First-principles data

We ran ωB97M-V//r2SCAN+rVV10 on H2O2 adsorbate on hexagonal La2O3(0001) bearing 10.0 OH per nm² from hydroxylation (coverage 0.83 per nm², intact) (remark: not checked against measurements; one of several forms of this termination; the surface is metastable, as it has a lower form) and found that its adsorption energy (negative if bound) is -1.11 eV.
We ran ωB97M-V//PBE0-D3(BJ) on the gas-phase reaction GaMe(NH2)2 → GaMe(NH2) + NH2 (remark: not checked against measurements; a structure keeps a stray imaginary mode) and found that its bond dissociation enthalpy at 298 K is 379.6 kJ/mol, its Gibbs energy of reaction at 298 K and 1 bar is 335 kJ/mol, its Gibbs energy of reaction at 500 K and 1 bar is 304 kJ/mol and its Gibbs energy of reaction at 700 K and 1 bar is 273 kJ/mol.
When a surface Hf atom (bonded to 6 O, and to N of the adsorbate; 0.9 Å below the adsorbate-free surface's top heavy atom; one of 3 alike) beside the adsorbed product of the step HfCp(NMe2)3 → Hf(C5H5)(NMe2)2* + NMe2* on bare monoclinic HfO2(-111) (coverage 0.76 per nm²) is calculated with r2SCAN+rVV10 (remark: the product may have lower forms), the shortest bond length Hf-O is 2.05 Å, the longest bond length Hf-O is 2.30 Å and the bond length Hf-N (to the adsorbate) is 2.33 Å.
When iridium cluster (n = 5) on a monolayer MoS2 support (lowest form found, unreacted with the surface) is calculated with r2SCAN+rVV10 (remark: this method missed its lab check; rests on an intact structure that is metastable against reacting with the surface), the energy to split into adsorbed clusters of 3 and 2 atoms is 3.39 eV.
We ran hybrid DFT (HSE06) on O vacancy with 2 added H atoms near the amorphous Al2O3/amorphous InGaZnO4 interface (0.4 Å into the amorphous Al2O3 from interface 2) (remark: one site in one model; shallow levels aren't counted; the passivant doesn't stay bonded at the defect; includes a wider rearrangement of the stack) and found that its stable charge across the gap of amorphous InGaZnO4 is 4 e.
When a freestanding (01-12)-oriented α-Al2O3 (corundum structure, R-3c) film 14 cation layers thick (indexed on a 4.8 × 4.8 × 13.0 Å cell, bare) is calculated with r2SCAN+rVV10 (remark: not checked against measurements), the mean bond length in cation layer 1 (counted from the surface, mean of both faces) is 1.852 Å, the mean bond length in cation layer 2 (counted from the surface, mean of both faces) is 1.910 Å, the mean bond length in cation layer 3 (counted from the surface, mean of both faces) is 1.891 Å, the mean bond length in cation layer 4 (counted from the surface, mean of both faces) is 1.898 Å, the mean bond length in cation layer 5 (counted from the surface, mean of both faces) is 1.900 Å and the mean bond length in cation layer 6 (counted from the surface, mean of both faces) is 1.898 Å.
We ran rev-vdW-DF2 on Ru(10-10) with one Ru atom 3.0 Å below the surface replaced by In and found that its height of In above the clean surface's top atoms is -3.01 Å, its displacement of In from the lattice site is 0.01 Å, its distance from In to the nearest Ru is 2.72 Å, its Bader charge of In is 0.56 e and its largest displacement of a host atom is 0.12 Å.
When an O atom (bonded to 1 In and 3 Zn; 3.55 Å from the defect) at interstitial H (charge -1; as H on metal; nearest metals Ga at 1.7 Å, Zn at 1.7 Å, Zn at 3.4 Å, In at 3.6 Å and Zn at 3.6 Å) in amorphous InGaZnO4 with a low mass density of 4.75 g cm⁻³ is calculated with DFT (r2SCAN) (remark: not checked against measurements; a learned potential made the glass; usually not the lowest form at this charge; without the cell's charged background, about 0.2 eV higher per unit of positive charge; with the core hole its sign may differ), the initial-state O 1s binding-energy shift (relative to its element's mean in the defect-free film) is 0.67 eV and the initial-state O 1s binding-energy shift (relative to the same atom without the defect) is -0.09 eV.
We ran ωB97M-V//ωB97X-D3(BJ) on the gas-phase dissociation 1,2,4,5-C6H2F4⁻ → C6HF4⁻ (SMILES Fc1[c]c(F)c(F)cc1F) + H (parent molecule: 1,2,4,5-tetrafluorobenzene) (remark: not checked against measurements; the ion is at best metastable) and found that its dissociation energy at 0 K is 1.85 eV.
We ran DFT (r2SCAN) on an interstitial O2 molecule in amorphous Ga-Zn oxide (Ga:Zn = 1:5) (at a site beside a void where it rests at charge 0 as a triplet O2 molecule, with O bonded to no metal, and O bonded to Zn at 2.38 Å, Fermi level at the conduction band minimum, against O2 gas) (remark: a learned potential made the glass; not checked against measurements, and a related check on crystals missed; without dispersion; one site in one model; includes a lasting rearrangement of the glass) and found that its formation energy (charge -2) is -1.23 eV.
When aqueous-phase HCl (singlet) is calculated with ωB97M-V/SMD//B3LYP-D4 with no outer waters, the HOMO energy is -11.769 eV, the LUMO energy (may be a diffuse state) is 1.449 eV, the continuum solvation energy is -6.5 kJ/mol and the dipole moment is 1.48 D.
We ran RPBE on V migration by the vacancy mechanism in C54 TiSi2 (Fddd) (path: the lowest for long-range travel along one line, on Ti's site, paired with a vacancy of Ti) (remark: a rival form or path lies close; not checked against measurements) and found that its lowest principal value of the saddle's elastic dipole less the ground state's orientation average (positive if it expands the crystal) is 3.3 eV, its middle principal value of the saddle's elastic dipole less the ground state's orientation average (positive if it expands the crystal) is 9.1 eV and its highest principal value of the saddle's elastic dipole less the ground state's orientation average (positive if it expands the crystal) is 16.6 eV.